r2SCAN+rVV10 predicts that Sr3Sn2Se5 in C2 has an energy of formation of -1.59 eV/atom.
DFT-HSE06 predicts that KTlSe2 in I4/mcm has an energy of formation of -0.74 eV/atom.
r2SCAN+rVV10 predicts that GaAl3Te5 in R32 has an energy of formation of -0.45 eV/atom.
DFT-r2SCAN predicts that NdZnPO in R-3m has an energy of formation of -2.03 eV/atom.
DFT-r2SCAN gives In4GeS3 in I4/mmm an energy of formation of -0.44 eV/atom.
DFT-r2SCAN gives Ba2RuSn3 in P-62m an energy of formation of -0.41 eV/atom.
DFT-r2SCAN gives Ga2TaSbO8 in Pc an energy of formation of -2.22 eV/atom.
r2SCAN+rVV10 predicts that ordered Sn0.5Ge8.5As in R3m has an energy of formation of 0.00 eV/atom.
r2SCAN+rVV10 gives CsAuUSe3 in Cmcm an energy of formation of -1.26 eV/atom.
rev-vdW-DF2 predicts that Al2TiTe4 in R3m has an energy of formation of -0.44 eV/atom.
DFT-HSE06 gives Sr4HfTi2O10 in Cmce an energy of formation of -3.27 eV/atom.
DFT-r2SCAN gives TiNi2Pd in P4/mmm an energy of formation of -0.47 eV/atom.
DFT-r2SCAN gives Ba5In3HfTa3O18 in P-1 an energy of formation of -3.00 eV/atom.
DFT-HSE06 gives La7YGa8O24 in Pm an energy of formation of -2.79 eV/atom.
r2SCAN+U gives FeAl(PO4)2 in C2 an energy of formation of -2.56 eV/atom.
r2SCAN+U predicts that iron(III) titanate in Cmc2_1 has an energy of formation of -2.28 eV/atom. Experiment gives Fe2TiO5 (pseudobrookite, Cmcm) a formation enthalpy of -1753.5 kJ/mol (298 K).
r2SCAN+rVV10 gives Li6ZnSi3Te2Se8 in C2 an energy of formation of -0.91 eV/atom.
DFT-r2SCAN gives Li2Mg2O3 in R-3m an energy of formation of -2.54 eV/atom.
DFT-r2SCAN gives NaSr3LaTi5O15 in I-42m an energy of formation of -3.40 eV/atom.
r2SCAN+rVV10 predicts that In2GaTe3 in P-3m1 has an energy of formation of -0.42 eV/atom.
DFT-r2SCAN predicts that KLa2AgTe4 in P2_1/c has an energy of formation of -1.48 eV/atom.
r2SCAN+rVV10 predicts that GeSiTe3 in P-31m has an energy of formation of -0.07 eV/atom.
r2SCAN+U predicts that La2WO6 in P321 has an energy of formation of -3.25 eV/atom. As measured, La2WO6 (phase not stated) has a formation enthalpy of -2807 kJ/mol, or -3.233 eV/atom.
r2SCAN+rVV10 predicts that MgIn2S4 in Imma has an energy of formation of -1.05 eV/atom.